Simulation summary

formula & space group & case & functional & remark & volume [Å³ per atom] \\
\hline
BiInAg4 & No. 216 & - & r²SCAN+SOC & - & 21.0 \\
Al3NiIn3Ge2 & No. 189 & - & MACE-MPA-0 (machine-learned potential) & - & 19.4 \\
CuRhSc2 & No. 225 & - & HISS & - & 16.9 \\
CsRbH2Cl4 & I422 & - & GGA-PBEsol & - & 27.2 \\
GaLi3Zr2 & No. 69 & - & MACE-MPA-0 (machine-learned potential) & - & 17.7 \\
Cd6Se5S & No. 189 & - & r2SCAN meta-GGA & - & 22.9 \\
Cu7Ag2 & No. 71 & - & HSEsol & - & 12.8 \\
Ge3S4Te2 & No. 156 & - & r²SCAN+D3(BJ) & - & 22.2 \\
CuMnZr2 & No. 123 & P4/mmm atomic arrangement with 33% mixed pairs & MACE-MPA-0 (machine-learned potential) & - & 16.9 \\
Ta4BaC6 & No. 123 & uniaxial strain ε = +1% along [110] & r2SCAN meta-GGA & - & 15.2 \\
Mn2VZrHf2Si4 & No. 8 & uniaxial strain ε = +0.8% along [010] & HSE06 hybrid DFT & - & 15.2 \\
MgSr2Te3 & No. 164 & P3m1 atomic arrangement with 33% mixed pairs & r2SCAN meta-GGA & - & 33.7 \\
NbO3 & No. 11 & - & rev-vdW-DF2 & - & 10.3 \\
HfMnSb2 & No. 164 & - & GGA-PBEsol & - & 21.3 \\
ZnHg3STeSe2 & No. 38 & - & HSE06 hybrid DFT & - & 28.4 \\
Al3Co2 & No. 164 & - & OFR2 & - & 13.2 \\
AgAlSnO4 & I-4 & - & MACE-MPA-0 (machine-learned potential) & - & 16.7 \\
Hg3Sn3Se5Te & No. 156 & - & GGA-PBEsol & - & 25.1 \\
Tl2GeSe3 & No. 2 & - & PET-OMAD-S (machine-learned potential) & - & 28.2 \\
BiSnCaBaO6 & No. 216 & - & r2SCAN meta-GGA & - & 15.0 \\
Al2OTeCl2 & No. 59 & pressure: 1 GPa & r²SCAN+rVV10 & - & 19.5 \\
Al4CoMgO8 & No. 216 & - & HSE06 hybrid DFT & - & 9.4 \\
uranium dialuminide (UAl2) & No. 227 & - & r2SCAN meta-GGA & doubtful & 19.0 \\
NiPdAu7 & P-31m & - & GGA-PBEsol & - & 16.0 \\